Simulation summary

sinoite (Si₂N₂O), Al_Si defect, charge 0, spin 1/2, about C1 symmetry, nucleus: N with 2 Si at 1.68 to 1.70 Å and 1 Al at 1.81 Å, 2.89 Å from the atom with the most spin / r2SCAN on HSE06 geometries / ¹⁴N nuclear quadrupole coupling constant -1.08 MHz / Voronoi spin population of the atom 0.084 electrons
CHCHCH on Ni-terminated delta-Ni₂Si(100) (axes b < a < c) / rev-vdW-DF2 (remark: this method missed its lab check) / energy of formation from CH₄(g) and H₂(g) 3.17 eV
gas-phase dissociation SiBr(OMe) → SiBr + OCH3 / ωB97M-V//ωB97X-D3(BJ) (remark: not checked against measurements) / bond dissociation energy (BDE) at 0 K 4.78 eV
reaction Co(acac)2* + H* → Co(acac)* + Hacac* on Co/Si-terminated CoSi(100), Hacac: acetylacetone (enol), acac: acetylacetonate / optB88-vdW//rev-vdW-DF2 (remark: this method puts whole depositions too far uphill) / energy change of the surface reaction, each species adsorbed on its own -0.13 eV